Calculated properties

Compound, Space group, Functional, Bulk modulus [GPa]
Sc10Sb3As5Se2, "Pm, no. 6", PET-OMAD-S (machine-learned potential), 80